At the DFT (PBEsol) level, L10 TiGa (P4/mmm, no. 123) (uniaxial strain ε = -1.2% along [001]) shows a DOS within ~0.2 eV of E_F of 0.708 states/eV per atom, a Fermi-surface average of v_F of 4.236 10⁵ m/s, a strain energy of 1.060 meV atom⁻¹ and a uniaxial stress (tension positive) of -1.596 GPa. At the DFT (PBEsol) level, MnWSb2 (P-3m1, no. 164) (under 1.5 GPa) (remark: doubtful: it relaxed to a cell whose proportions differ from the given one's by over 8%) shows an atomic volume of 18.7 Å³ per atom. At the HSE06 hybrid DFT level, RbAu (rubidium auride) (Pm-3m, no. 221) (same cell size and shape as CsAu) shows a computed energy band gap of 0.84 eV. At the SevenNet-0 (machine-learned potential) level, Sc2O2Se (I4/mmm, no. 139) shows an atomic volume of 15.0 Å³ per atom. According to optB86b-vdW, a nanosheet of TaMoS4 (in-plane ε_xx = ε_yy = +1.6%) has a computed energy band gap of 0.00 eV. At the LAK level, In2GaAlSb4 (R3m, no. 160) (remark: doubtful: it includes the strain energy of another functional's geometry) shows a heat of formation of -0.25 eV/atom. According to GFN1-xTB (tight binding), TaW3Se8 (Pmm2, no. 25) has an atomic volume of 18.5 Å³ per atom. According to HSE03, Sn4GeS3Te2 (R3m) (remark: doubtful: the gap is so narrow that the bands may be crossed or inverted) has a computed minimum direct energy gap of 0.244 eV.